Relaxed structures from a DFT study of a regular Si-Ge bond near the interface of SiO2 on Ge(001)

They can include metastable forms and reference structures, such as a clean host or a free molecule. Learned potentials proposed many of the starting structures, and made any amorphous part.

A reaction's end (FGe96H5O71Si30), relaxed in r2SCAN:
203
Lattice="11.3532 0 0 0 11.3532 0 -0.0758 -0.4005 28.642" pbc="T T T"
O 8.182 8.479 0.117
O 0.088 5.744 0.419
O 5.736 11.215 0.408
Ge 7.115 7.133 0.813
Ge 10.085 9.688 0.813
Ge 10.358 4.421 0.874
Ge 6.852 1.06 1.097
Ge 2.107 1.885 1.103
Ge 3.822 3.649 1.118
Ge 4.534 10.109 1.082
Ge 1.237 6.796 1.267
Ge 8.539 5.561 2.139
Ge 0.12 2.75 2.28
Ge 8.638 11.148 2.265
Ge 2.895 -0.025 2.417
Ge 2.849 5.44 2.445
Ge 5.686 8.392 2.355
Ge 5.601 2.65 2.454
Ge 11.293 8.404 2.519
Ge 9.971 1.317 3.662
Ge 7.109 4.165 3.652
Ge 4.269 6.948 3.752
Ge 9.865 6.917 3.791
Ge 7.16 9.811 3.753
Ge 1.443 9.858 3.779
Ge 1.397 4.115 3.883
Ge 4.276 1.264 3.952
Ge 8.539 2.741 5.088
Ge 5.713 5.551 5.149
Ge 11.303 5.536 5.222
Ge 2.852 8.395 5.161
Ge 8.499 8.368 5.198
Ge 5.724 11.172 5.236
Ge 0.002 11.272 5.162
Ge 2.823 2.7 5.278
Ge 1.395 1.285 6.644
Ge 7.137 1.308 6.564
Ge 4.282 4.145 6.6
Ge 9.904 4.115 6.61
Ge 1.404 6.984 6.584
Ge 7.086 6.957 6.608
Ge 4.261 9.773 6.617
Ge 9.945 9.809 6.57
Ge 5.691 2.702 7.998
Ge 11.33 2.714 8.019
Ge 8.498 5.54 8.019
Ge 2.834 5.556 7.995
Ge -0.006 8.398 8.014
Ge 5.664 8.354 8.016
Ge 2.822 11.2 8.012
Ge 8.525 11.226 7.987
Ge 4.248 1.273 9.409
Ge 9.926 1.293 9.406
Ge 1.411 4.13 9.422
Ge 7.09 4.12 9.433
Ge 4.242 6.959 9.426
Ge 9.915 6.967 9.434
Ge 1.401 9.812 9.444
Ge 7.076 9.797 9.394
Ge -0.028 -0.094 10.831
Ge 2.818 2.679 10.832
Ge 8.505 2.678 10.82
Ge -0.009 5.544 10.842
Ge 5.651 5.528 10.827
Ge 2.836 8.389 10.821
Ge 8.475 8.399 10.836
Ge 5.651 11.191 10.821
Ge 7.088 1.241 12.214
Ge 4.251 4.089 12.229
Ge 9.93 4.074 12.235
Ge 1.422 6.993 12.221
Ge 7.039 6.967 12.247
Ge 9.866 9.88 12.219
Ge 1.387 1.283 12.292
Ge 4.224 9.796 12.273
Ge -0.012 8.504 13.531
Ge 5.685 2.636 13.609
Ge 2.834 5.523 13.6
Ge 8.475 5.498 13.576
Ge 2.777 -0.169 13.711
Ge 8.44 -0.128 13.73
Ge 11.313 2.678 13.737
Ge 5.603 8.359 13.707
Ge 9.958 6.982 14.798
Ge 4.223 1.278 15.05
Ge 7.095 4.052 15.008
Ge 1.373 4.2 15.067
Ge 4.152 6.948 15.116
Ge 7.012 9.753 15.143
Ge 9.854 1.283 15.199
Ge 1.363 9.771 15.166
Ge 0.4 6.162 16.185
Ge 3.067 2.998 16.317
Ge 5.489 5.287 16.324
Ge 8.74 8.436 16.272
Ge 2.243 7.836 16.369
Ge 5.565 -0.146 16.495
Ge 8.777 3.062 16.484
Ge 11.012 10.934 16.555
H 9.85 4.13 16.678
O 9.968 9.546 16.849
O 4.215 4.209 16.943
O 6.695 0.89 17.379
O 6.528 5.676 17.72
O 10.843 6.032 17.719
O 2.407 2.28 17.816
O 8.362 7.616 17.783
H 2.525 8.124 17.838
O 4.583 10.398 17.759
O 5.814 8.119 18.033
O 8.303 2.716 18.171
O 11.17 0.023 18.277
Si 6.994 7.065 18.414
Si 6.998 1.877 18.626
O 1.251 4.482 18.673
O 5.747 2.837 18.942
Si 5.141 9.335 18.853
Si 2.128 3.205 19.108
Si 0.093 5.511 19.12
O 8.836 10.512 19.408
Si 10.447 10.672 19.554
O 3.469 3.801 19.748
O 3.952 8.7 19.729
O 10.974 9.163 19.791
O 6.259 9.984 19.807
O 0.717 6.772 19.918
O 7.217 1.071 20.003
O 10.333 4.742 19.985
O 7.249 6.964 20.029
Si 5.012 3.658 20.102
O 5.554 5.153 20.25
O 1.416 2.389 20.309
Si 7.518 10.865 20.268
Si 0.409 8.14 20.723
O 10.777 0.219 20.861
Si 6.82 5.75 21.026
O 8.004 4.659 21.134
O 9.502 2.502 21.204
Si 9.514 4.12 21.222
Si 3.328 8.368 21.177
O 1.791 8.852 21.178
O 3.309 6.759 21.457
O 5.157 3.015 21.586
O 1.582 4.522 21.829
O 7.727 10.628 21.848
Si 10.386 1.351 21.94
Si 1.53 2.871 21.861
O 10.98 7.728 22.085
O 4.171 9.252 22.235
Si 2.577 5.682 22.441
O 6.349 6.13 22.533
O 0.316 2.098 22.59
O 2.86 2.398 22.632
O 10.258 4.562 22.598
Si 4.203 3.271 22.875
O 9.584 0.615 23.149
O 3.769 4.819 23.134
Si 8.082 0.03 23.236
O 1.674 6.594 23.438
O 7.112 1.293 23.504
Si 0.257 7.396 23.545
O 4.798 0.149 23.665
Si 4.27 9.978 23.674
O 8.265 5.198 24.027
Si 7.034 6.217 24.002
Si 9.862 5.065 24.074
O 7.553 7.743 24.086
O 4.995 2.734 24.158
Si 5.719 1.303 24.323
O 0.459 8.795 24.321
O 2.8 10.009 24.3
O 10.569 6.485 24.368
O 7.819 10.306 24.43
O 5.348 9.144 24.534
Si 6.92 9.015 24.84
Si 1.586 9.515 25.212
O 10.226 4.058 25.292
O 6.18 5.825 25.341
O 6.01 1.152 25.916
O 0.95 10.793 25.995
O 8.288 2.491 26.136
O 2.148 8.446 26.285
O 7.012 8.7 26.424
Si 9.253 3.733 26.55
H 9.519 8.447 26.609
Si 6.849 2.191 26.842
O 8.293 5.039 26.843
Si 6.661 5.156 26.76
O 6.08 3.642 26.907
Si 8.321 8.877 27.337
F 8.341 10.48 27.528
Si 0.876 -0.205 27.573
H 9.957 0.086 27.583
O 10.035 3.348 27.899
Si 2.314 8.575 27.883
O 1.89 0.966 28.027
O 6.201 6.064 28.031
O 10.768 0.303 28.054
O 3.821 9.037 28.219
O 7.152 1.645 28.315
H 4.088 3.624 28.326
O 1.279 9.765 28.382
O 1.976 7.164 28.545

A reaction's end (FGe96H5O71Si30), relaxed in HSE06:
203
Lattice="11.3532 0 0 0 11.3532 0 -0.0758 -0.4005 28.642" pbc="T T T"
O 10.924 0.069 0.031
O 11.342 5.701 0.398
O 5.645 11.218 0.398
Ge 9.863 10.119 0.648
Ge 6.953 6.897 0.805
Ge 10.281 4.39 0.915
Ge 6.691 1.115 1.074
Ge 2.019 1.844 1.117
Ge 3.659 3.688 1.075
Ge 4.523 10.038 1.067
Ge 1.154 6.791 1.155
Ge 8.436 5.481 2.17
Ge 11.181 8.57 2.164
Ge 0.066 2.735 2.305
Ge 5.667 8.336 2.342
Ge 8.452 11.269 2.276
Ge 5.464 2.722 2.399
Ge 2.718 5.466 2.448
Ge 2.865 11.286 2.385
Ge 9.827 7.024 3.597
Ge 9.902 1.329 3.665
Ge 7.032 4.119 3.672
Ge 4.197 6.94 3.729
Ge 1.334 9.836 3.656
Ge 7.108 9.781 3.734
Ge 4.223 1.263 3.904
Ge 1.326 4.113 3.894
Ge 8.463 2.72 5.1
Ge 5.642 5.54 5.129
Ge 11.225 5.618 5.123
Ge 2.748 8.394 5.09
Ge 8.487 8.364 5.147
Ge 11.3 11.248 5.108
Ge 5.677 11.177 5.194
Ge 2.775 2.691 5.255
Ge 9.838 4.17 6.539
Ge 1.34 6.989 6.547
Ge 4.176 9.781 6.546
Ge 9.9 9.807 6.544
Ge 1.33 1.276 6.598
Ge 7.079 1.29 6.564
Ge 4.227 4.137 6.584
Ge 7.038 6.965 6.553
Ge 11.269 2.744 7.949
Ge 5.639 2.701 7.984
Ge 2.774 5.559 7.958
Ge 8.436 5.555 7.987
Ge 5.599 8.367 7.951
Ge 11.299 8.402 7.992
Ge 2.765 11.205 7.976
Ge 8.479 11.216 7.968
Ge 4.196 1.271 9.382
Ge 9.877 1.313 9.362
Ge 1.358 4.129 9.381
Ge 7.04 4.129 9.41
Ge 4.195 6.964 9.383
Ge 9.864 6.97 9.405
Ge 1.353 9.817 9.42
Ge 7.016 9.795 9.358
Ge 11.279 -0.077 10.798
Ge 2.772 2.686 10.798
Ge 8.461 2.69 10.795
Ge 5.602 5.542 10.806
Ge 11.299 5.542 10.807
Ge 2.793 8.392 10.792
Ge 8.421 8.401 10.8
Ge 5.606 11.196 10.795
Ge 7.041 1.254 12.192
Ge 4.204 4.092 12.207
Ge 9.894 4.08 12.211
Ge 1.379 6.987 12.19
Ge 6.998 6.981 12.23
Ge 4.185 9.797 12.245
Ge 9.815 9.882 12.182
Ge 1.349 1.293 12.26
Ge 11.29 8.49 13.495
Ge 5.638 2.644 13.602
Ge 2.794 5.531 13.585
Ge 8.443 5.51 13.551
Ge 2.738 -0.167 13.672
Ge 8.401 -0.118 13.7
Ge 11.287 2.689 13.711
Ge 5.567 8.379 13.696
Ge 9.914 6.987 14.804
Ge 4.169 1.269 15.038
Ge 7.072 4.068 14.984
Ge 1.331 4.217 15.062
Ge 4.131 6.947 15.097
Ge 1.33 9.754 15.104
Ge 6.965 9.793 15.139
Ge 9.845 1.27 15.158
Ge 0.367 6.179 16.203
Ge 3.032 3.007 16.301
Ge 5.479 5.301 16.324
Ge 2.226 7.849 16.343
Ge 8.684 8.46 16.257
Ge 8.785 3.068 16.412
Ge 5.521 -0.11 16.529
Ge 11.005 10.904 16.502
H 9.869 4.138 16.561
O 9.933 9.549 16.818
O 4.22 4.189 16.867
O 6.606 1.012 17.355
O 8.246 7.646 17.749
O 2.426 2.347 17.836
O 6.445 5.685 17.77
O 10.862 6.052 17.761
H 2.517 8.18 17.805
O 4.588 10.43 17.821
O 8.352 2.729 18.1
O 5.685 8.086 18.123
O 11.299 -0.029 18.203
Si 6.92 7.078 18.445
Si 7.03 1.951 18.601
O 1.247 4.507 18.755
Si 5.163 9.384 18.923
O 5.868 2.981 18.997
Si 2.214 3.281 19.133
Si 0.137 5.594 19.173
O 8.959 10.591 19.33
Si 10.56 10.74 19.525
O 3.565 3.957 19.659
O 6.415 10.004 19.702
O 7.286 1.105 19.943
O 0.806 6.878 19.897
O 11.07 9.259 19.91
O 7.255 7.011 20.046
O 4.062 8.892 19.979
Si 5.065 3.742 20.146
O 10.381 4.92 20.114
Si 7.636 10.909 20.186
O 1.628 2.409 20.359
O 5.606 5.204 20.476
O 10.858 0.392 20.752
Si 0.506 8.194 20.789
O 9.551 2.635 21.206
Si 6.884 5.879 21.152
Si 9.571 4.246 21.325
O 8.07 4.802 21.285
O 1.872 8.887 21.311
Si 3.408 8.403 21.364
O 3.371 6.78 21.5
O 5.089 2.966 21.566
O 1.685 4.547 21.848
O 7.849 10.651 21.754
Si 10.44 1.454 21.882
Si 1.619 2.902 21.904
O 11.08 7.696 22.125
Si 2.672 5.691 22.485
O 0.356 2.175 22.569
O 6.488 6.393 22.646
O 4.2 9.088 22.596
O 10.298 4.606 22.731
O 2.874 2.429 22.786
Si 4.245 3.268 22.915
Si 8.172 0.056 23.14
O 9.655 0.671 23.057
O 3.873 4.831 23.161
O 7.18 1.305 23.403
O 1.765 6.565 23.501
O 4.872 0.136 23.586
Si 0.372 7.403 23.587
Si 4.358 9.998 23.924
O 5.101 2.722 24.146
O 8.315 5.344 24.149
Si 5.803 1.277 24.236
Si 9.902 5.155 24.189
Si 7.055 6.325 24.17
O 0.638 8.822 24.29
O 7.923 10.346 24.317
O 10.677 6.542 24.454
O 7.542 7.799 24.558
O 2.915 10.169 24.603
O 5.484 9.364 24.908
Si 7.087 9.235 25.12
Si 1.661 9.482 25.335
O 10.206 4.145 25.422
O 6.115 5.748 25.38
O 6.098 1.038 25.817
H 9.221 1.063 26.105
O 8.297 2.457 26.119
F 9.677 0.246 26.16
O 0.864 10.553 26.244
O 2.263 8.303 26.267
Si 9.197 3.738 26.617
H 9.641 7.924 26.638
O 7.503 9.294 26.689
Si 6.838 2.092 26.791
O 5.998 3.484 26.84
Si 6.519 5.023 26.788
O 8.149 4.946 26.933
Si 8.66 8.544 27.551
Si 0.864 10.848 27.834
Si 2.485 8.333 27.859
O 9.927 3.276 27.964
O 1.724 0.838 28.091
O 5.946 5.794 28.094
O 7.16 1.52 28.242
O 3.988 8.767 28.237
H 3.944 3.642 28.282
O 2.091 6.896 28.441
O 1.522 9.493 28.499
O 8.055 7.483 28.595

A reaction's end (FGe96H5O71Si30), relaxed in HSE06:
203
Lattice="11.3532 0 0 0 11.3532 0 -0.0758 -0.4005 28.642" pbc="T T T"
O 0.003 5.698 0.358
O 5.706 11.224 0.432
Ge 7.077 6.895 0.737
Ge 10.306 4.368 0.863
Ge 9.834 10.274 0.899
Ge 6.706 1.16 1.102
Ge 2.015 1.85 1.115
Ge 3.637 3.721 1.069
Ge 1.134 6.808 1.133
Ge 4.555 10.056 1.069
Ge 8.468 5.459 2.158
Ge 11.168 8.582 2.179
Ge 0.087 2.771 2.324
Ge 5.759 8.36 2.284
Ge 5.446 2.761 2.397
Ge 2.718 5.514 2.446
Ge 2.885 11.302 2.382
Ge 8.455 0.096 2.467
Ge 9.814 7.036 3.605
Ge 7.031 4.145 3.675
Ge 4.242 6.991 3.688
Ge 1.333 9.872 3.655
Ge 9.939 1.461 3.791
Ge 7.111 9.827 3.762
Ge 4.22 1.296 3.909
Ge 1.341 4.162 3.905
Ge 11.32 -0.066 5.14
Ge 5.648 5.583 5.123
Ge 11.235 5.659 5.136
Ge 2.773 8.433 5.071
Ge 8.461 2.814 5.173
Ge 8.488 8.395 5.16
Ge 5.669 11.213 5.212
Ge 2.78 2.728 5.265
Ge 1.364 7.029 6.544
Ge 1.347 1.316 6.624
Ge 7.084 1.323 6.581
Ge 4.24 4.173 6.587
Ge 9.848 4.245 6.588
Ge 7.04 6.999 6.566
Ge 4.173 9.818 6.561
Ge 9.911 9.835 6.555
Ge 2.775 -0.112 8.001
Ge 8.487 -0.109 7.98
Ge 5.644 2.735 7.996
Ge 11.274 2.782 7.967
Ge 2.784 5.59 7.964
Ge 8.439 5.614 8.024
Ge 5.6 8.4 7.96
Ge 11.317 8.435 7.997
Ge 4.207 1.306 9.402
Ge 9.886 1.342 9.376
Ge 1.367 4.164 9.395
Ge 7.049 4.158 9.422
Ge 4.2 6.994 9.395
Ge 9.879 7.018 9.429
Ge 1.36 9.85 9.435
Ge 7.023 9.823 9.368
Ge 5.616 -0.132 10.808
Ge 11.286 -0.048 10.815
Ge 2.774 2.715 10.813
Ge 8.469 2.717 10.809
Ge 5.607 5.564 10.814
Ge 11.306 5.574 10.822
Ge 2.798 8.421 10.805
Ge 8.43 8.441 10.82
Ge 7.056 1.272 12.203
Ge 4.21 4.117 12.218
Ge 9.902 4.107 12.225
Ge 1.385 7.018 12.206
Ge 7.007 7 12.232
Ge 9.823 9.918 12.205
Ge 1.356 1.32 12.281
Ge 4.19 9.825 12.258
Ge 11.294 8.52 13.515
Ge 5.642 2.654 13.602
Ge 8.447 5.533 13.563
Ge 2.799 5.555 13.593
Ge 2.748 -0.14 13.695
Ge 8.412 -0.088 13.727
Ge 11.289 2.713 13.73
Ge 5.57 8.389 13.692
Ge 9.921 7.007 14.817
Ge 7.066 4.079 14.977
Ge 4.192 1.286 15.063
Ge 1.346 4.235 15.07
Ge 4.133 6.97 15.105
Ge 1.334 9.784 15.128
Ge 6.972 9.789 15.13
Ge 9.848 1.305 15.194
Ge 0.378 6.195 16.206
Ge 3.047 3.027 16.314
Ge 5.477 5.313 16.315
Ge 8.693 8.481 16.272
Ge 8.764 3.101 16.438
Ge 2.23 7.87 16.356
Ge 5.539 -0.136 16.531
Ge 11.014 10.939 16.538
H 9.833 4.181 16.605
O 9.93 9.588 16.817
O 4.211 4.226 16.909
O 6.697 0.921 17.345
O 6.522 5.697 17.701
O 2.406 2.327 17.821
O 10.863 6.062 17.759
O 8.263 7.703 17.783
H 2.524 8.191 17.82
O 4.615 10.416 17.837
O 8.3 2.758 18.119
O 11.299 -0.024 18.25
O 5.686 8.059 18.152
Si 6.945 7.073 18.444
Si 7.023 1.895 18.593
O 1.28 4.522 18.701
O 5.764 2.827 18.942
Si 5.176 9.367 18.945
Si 2.163 3.247 19.121
Si 0.143 5.568 19.156
O 8.972 10.569 19.373
Si 10.573 10.703 19.562
O 3.516 3.833 19.739
O 6.427 9.976 19.735
O 0.803 6.831 19.918
O 11.079 9.206 19.883
O 7.297 1.083 19.952
O 7.277 6.948 20.041
O 4.063 8.888 19.993
Si 5.05 3.651 20.109
O 10.4 4.835 20.068
Si 7.644 10.89 20.218
O 1.475 2.423 20.326
O 5.623 5.126 20.281
O 10.889 0.289 20.837
Si 0.501 8.155 20.792
Si 6.871 5.749 21.062
O 9.59 2.548 21.181
O 8.065 4.68 21.184
Si 9.577 4.16 21.271
O 1.867 8.849 21.312
Si 3.404 8.372 21.367
O 3.382 6.744 21.476
O 5.181 2.982 21.577
O 7.852 10.647 21.79
Si 10.463 1.397 21.923
Si 1.592 2.889 21.879
O 1.653 4.534 21.861
O 11.07 7.674 22.129
Si 2.667 5.67 22.472
O 0.374 2.134 22.607
O 6.399 6.133 22.564
O 4.176 9.051 22.615
O 2.906 2.39 22.651
O 10.279 4.548 22.68
Si 4.256 3.243 22.882
O 9.648 0.664 23.114
Si 8.158 0.056 23.179
O 3.852 4.793 23.15
O 7.145 1.288 23.423
O 1.793 6.581 23.484
O 4.834 0.118 23.578
Si 0.375 7.374 23.585
Si 4.305 9.988 23.928
O 5.051 2.687 24.149
Si 9.907 5.088 24.147
O 8.333 5.353 24.096
Si 7.013 6.247 24.062
O 7.361 7.807 24.192
Si 5.764 1.247 24.253
O 0.589 8.794 24.308
O 10.719 6.45 24.43
O 7.914 10.345 24.364
O 2.85 10.173 24.582
O 5.431 9.38 24.931
Si 7.033 9.154 25.003
Si 1.6 9.498 25.337
O 10.186 4.053 25.362
O 6.167 5.711 25.359
O 6.052 0.996 25.833
O 8.291 2.356 26.088
H 8.793 6.817 26.074
O 0.798 10.589 26.231
O 2.227 8.349 26.287
O 7.559 8.947 26.524
Si 9.214 3.596 26.576
Si 6.852 2.038 26.779
O 5.987 3.432 26.828
Si 6.553 4.951 26.761
O 8.166 4.793 26.945
Si 8.666 7.875 27.042
F 10.137 8.495 27.089
Si 0.794 10.86 27.831
O 9.998 3.207 27.926
Si 2.461 8.39 27.873
O 6.031 5.803 28.046
O 1.646 0.857 28.098
O 3.964 8.842 28.227
O 7.182 1.507 28.251
H 3.938 3.674 28.279
O 2.105 6.947 28.464
O 8.303 7.347 28.524
O 1.482 9.536 28.516
O 10.747 -0.321 28.612
H 8.646 9.563 28.568

A reaction's end (FGe96H5O71Si30), relaxed in r2SCAN:
203
Lattice="11.3532 0 0 0 11.3532 0 -0.0758 -0.4005 28.642" pbc="T T T"
O 0.001 5.692 0.364
O 5.661 11.233 0.369
Ge 9.842 10.094 0.646
Ge 6.957 6.884 0.806
Ge 10.276 4.383 0.879
Ge 4.533 10.056 1.049
Ge 6.712 1.131 1.054
Ge 2.03 1.856 1.128
Ge 3.67 3.7 1.067
Ge 1.154 6.785 1.151
Ge 8.438 5.468 2.163
Ge 11.193 8.576 2.162
Ge 0.065 2.748 2.297
Ge 5.671 8.346 2.322
Ge 8.459 11.281 2.274
Ge 5.479 2.73 2.386
Ge 2.723 5.47 2.446
Ge 2.882 11.297 2.387
Ge 9.825 7.026 3.588
Ge 9.911 1.336 3.666
Ge 7.039 4.12 3.675
Ge 4.204 6.952 3.719
Ge 1.347 9.846 3.656
Ge 7.109 9.788 3.725
Ge 4.238 1.277 3.901
Ge 1.329 4.121 3.891
Ge 8.47 2.724 5.104
Ge 5.648 5.551 5.125
Ge 11.23 5.627 5.12
Ge 2.757 8.4 5.09
Ge 8.489 8.372 5.14
Ge 11.308 11.255 5.11
Ge 5.686 11.187 5.193
Ge 2.781 2.699 5.253
Ge 9.846 4.178 6.54
Ge 1.346 6.997 6.548
Ge 4.185 9.79 6.546
Ge 9.906 9.812 6.542
Ge 1.34 1.284 6.6
Ge 7.088 1.295 6.569
Ge 4.233 4.147 6.583
Ge 7.045 6.974 6.553
Ge 5.645 2.711 7.985
Ge 11.28 2.753 7.952
Ge 2.782 5.567 7.963
Ge 8.444 5.565 7.989
Ge 5.609 8.377 7.953
Ge 11.306 8.41 7.994
Ge 2.775 11.215 7.979
Ge 8.489 11.222 7.973
Ge 4.204 1.281 9.388
Ge 9.888 1.321 9.366
Ge 1.367 4.139 9.389
Ge 7.049 4.138 9.412
Ge 4.204 6.975 9.387
Ge 9.872 6.979 9.41
Ge 1.362 9.826 9.423
Ge 7.026 9.802 9.365
Ge 5.617 -0.147 10.801
Ge 11.29 -0.067 10.804
Ge 2.781 2.696 10.808
Ge 8.472 2.699 10.799
Ge 5.613 5.551 10.809
Ge 11.307 5.554 10.816
Ge 2.804 8.404 10.798
Ge 8.431 8.409 10.811
Ge 7.053 1.263 12.198
Ge 4.215 4.105 12.215
Ge 9.902 4.089 12.22
Ge 1.39 7.001 12.198
Ge 7.008 6.986 12.24
Ge 9.829 9.894 12.191
Ge 1.36 1.301 12.272
Ge 4.198 9.808 12.255
Ge 11.304 8.508 13.509
Ge 5.654 2.656 13.608
Ge 2.806 5.544 13.594
Ge 8.453 5.517 13.566
Ge 2.755 -0.154 13.687
Ge 8.412 -0.107 13.711
Ge 11.296 2.7 13.722
Ge 5.579 8.386 13.707
Ge 9.927 7 14.81
Ge 4.191 1.285 15.048
Ge 7.081 4.074 15.002
Ge 1.344 4.229 15.07
Ge 4.138 6.962 15.114
Ge 1.345 9.773 15.127
Ge 9.848 1.286 15.174
Ge 6.981 9.796 15.151
Ge 0.375 6.191 16.211
Ge 3.05 3.021 16.306
Ge 5.49 5.313 16.337
Ge 8.706 8.47 16.274
Ge 8.791 3.078 16.444
Ge 2.233 7.861 16.367
Ge 5.536 -0.108 16.535
Ge 11.015 10.931 16.524
H 9.869 4.148 16.604
O 9.973 9.545 16.841
O 4.221 4.214 16.914
O 6.65 0.987 17.369
O 2.432 2.332 17.829
O 6.486 5.693 17.768
O 10.848 6.055 17.761
O 8.287 7.666 17.78
H 2.525 8.186 17.829
O 4.592 10.441 17.83
O 8.363 2.73 18.138
O 5.716 8.104 18.112
O 11.273 0.014 18.232
Si 6.946 7.091 18.453
Si 7.037 1.941 18.621
O 1.271 4.521 18.719
Si 5.166 9.385 18.928
O 5.851 2.965 18.976
Si 2.192 3.264 19.124
Si 0.136 5.576 19.165
O 8.934 10.588 19.346
Si 10.538 10.737 19.54
O 3.543 3.891 19.717
O 6.392 10.005 19.751
O 0.798 6.857 19.902
O 11.061 9.244 19.868
O 7.27 1.109 19.979
O 4.045 8.864 19.951
Si 5.069 3.729 20.143
O 10.387 4.863 20.091
O 7.261 7.019 20.058
Si 7.622 10.91 20.227
O 1.53 2.413 20.328
O 5.592 5.214 20.413
O 10.835 0.346 20.805
Si 0.488 8.187 20.771
Si 6.868 5.859 21.133
O 9.536 2.602 21.232
O 8.056 4.776 21.25
Si 9.561 4.218 21.313
Si 3.392 8.388 21.344
O 1.855 8.88 21.3
O 3.356 6.763 21.476
O 5.164 2.994 21.585
O 1.649 4.543 21.839
O 7.857 10.652 21.794
Si 10.428 1.43 21.926
Si 1.593 2.895 21.88
O 11.045 7.705 22.104
Si 2.646 5.684 22.469
O 0.356 2.158 22.591
O 6.448 6.337 22.632
O 4.188 9.08 22.571
O 2.893 2.412 22.692
O 10.293 4.609 22.71
Si 4.251 3.265 22.898
O 9.655 0.661 23.122
Si 8.162 0.055 23.194
O 3.845 4.822 23.151
O 7.164 1.307 23.422
O 1.742 6.578 23.478
O 4.866 0.124 23.588
Si 0.342 7.409 23.565
Si 4.34 9.986 23.906
O 8.3 5.317 24.129
O 5.061 2.71 24.159
Si 9.891 5.15 24.173
Si 7.034 6.294 24.152
Si 5.785 1.272 24.256
O 0.601 8.832 24.274
O 10.646 6.553 24.435
O 7.896 10.34 24.37
O 7.521 7.784 24.496
O 2.889 10.162 24.577
O 5.445 9.328 24.899
Si 7.047 9.193 25.118
Si 1.633 9.487 25.312
O 10.22 4.158 25.412
O 6.107 5.728 25.378
O 6.073 1.032 25.838
O 8.256 2.516 26.047
O 0.845 10.58 26.222
O 2.218 8.313 26.265
F 9.192 -0.059 26.56
Si 9.186 3.728 26.584
H 9.636 7.946 26.617
O 7.401 9.156 26.706
Si 6.867 2.09 26.774
Si 6.527 5.012 26.793
O 5.996 3.477 26.882
O 8.162 4.965 26.942
H 9.751 0.137 27.294
Si 8.635 8.513 27.545
Si 0.873 10.851 27.818
O 9.927 3.247 27.935
Si 2.47 8.345 27.854
O 1.726 0.837 28.097
O 5.942 5.822 28.08
O 7.219 1.526 28.235
O 3.969 8.82 28.202
H 3.942 3.647 28.272
O 2.111 6.904 28.45
O 10.781 -0.307 28.548
O 1.481 9.493 28.502
O 8.124 7.437 28.634
